First-principles data

Compound & Space group & Case & Functional & Remark & Result \\
\hline
In3Sn4 & I4/mmm & - & AM05 & - & density of states within about 0.4 eV of the Fermi level 0.491 states/eV per atom \\
AsSe2 & C2/m & sheet, 5 ML & vdW-DF2 & - & ionization potential 5.27 eV \\
Co4AsSb3 & Pmm2 & neutral native arsenic interstitial (As(i)), vs. pure elements, 32 atoms/cell & HSE06 & doubtful: it includes the strain energy of another functional's geometry & defect formation energy 3.08 eV \\
Ge3SeTe2 & P3m1 & (11-20) slab, film 8.2 angstroms in thickness & LAK & - & electron affinity 3.98 eV \\
Al2AsSb & I-42d & - & MACE-MPA-0 (machine-learned potential) & - & energy of formation -0.30 eV per atom \\
NiAuZn6 & P4/mmm & neutral oxygen interstitial defect (O(i)), simulation box of 32 atoms & HSE06 & - & density of states within about 0.4 eV of the Fermi level 0.223 states/eV per atom \\
SmRu2Si2 & I4/mmm & (100) slab, film 4.2 angstroms in thickness & PBEsol+SOC & - & work function 4.17 eV \\
MgCd4Hg3S8 & P3m1 & neutral cadmium vacancy (V(Cd)) (site 4 of 4), simulation box of 48 atoms & r2SCAN & doubtful: the moment doesn't fit the electron count, so bands are partly filled on this k-mesh & net spin moment of the cell 1.475 μB; largest spin moment on one atom 0.303 μB \\
Mg4CuO5 & I4/mmm & (110) slab, film 4.2 angstroms in thickness & r2SCAN & - & mean distance to the nearest neighbour 2.046 Å; distance between the film's outermost nuclei 2.529 Å; shortest distance between two atoms 2.017 Å \\
SrCaGe & P4/nmm & (100) slab, film 22.0 angstroms in thickness & r2SCAN & - & theoretical smallest direct gap 0.559 eV \\
Mn3N & - & (11-20) film, approximately 8 Å thick, with Ni on the outermost Mn sites & PBEsol & doubtful & density of states within about 0.2 eV of the Fermi level 0.942 states/eV per atom; spin polarisation near the Fermi level -2.52 %; largest spin moment on one atom 1.222 μB \\
BaSbAs & P3m1 & (11-20) slab, film 14.4 angstroms in thickness & HSE06 & - & theoretical band gap 0.00 eV \\